## amorphous InGaZnO4 (cooled at 270 K/ps), O atom (bonded to 3 In and 1 Ga at 1.90 to 2.36 Å), defect-free, quenched sample 3
HSE06 on r2SCAN geometries results
remark: such values missed their lab check; a learned potential made the glass
oxygen-17 quadrupolar coupling C_Q: -2.92 MHz